Q: What does HSE06 give for ordered CuAlSe₀.₅S₀.₅Te in C2, #5 (remark: doubtful: it includes the strain energy of another functional's geometry)?
A: The alloy formation enthalpy from the I212121 parent compounds CuAlSTe and CuAlSeTe is -1.143 meV/atom.